{"compound": "monoclinic Ga2O3", "system": "S on the O site paired with a vacant Ga site (SO–VGa), charge 0, spin 1/2, on the Ga site with 4 O at a mean 1.84 Å and the O site with 3 Ga at a mean 1.87 Å, about C1 symmetry, nucleus: O with 3 Ga at 1.83 to 1.99 Å, 3.14 Å from the atom with the most spin", "method": "PBEsol on HSE06 geometries", "remark": "a lower, rearranged state exists", "isotropic ¹⁷O hyperfine coupling a [MHz]": -4.20, "axial ¹⁷O hyperfine coupling b (A∥ = a + 2b) [MHz]": -4.46, "quadrupole coupling eQVzz/h of ¹⁷O [MHz]": 5.07, "net spin on the atom (in its Voronoi cell) [electrons]": 0.028}